Calculated properties

[r²SCAN] Fe6Co2N (space group I4/mmm): interband ε2 (0.5 eV) = 66, interband ε2 (0.75 eV) = 55, interband ε2 (1 eV) = 44, interband ε2 (1.25 eV) = 36, interband ε2 (1.5 eV) = 28, interband ε2 (2 eV) = 22